Calculated properties

Calculations on triclinic C18H12N4 (P-1, No. 2) (at p = 1 GPa) with r²SCAN+D3(BJ) yield a computed minimum direct band gap of 1.531 eV.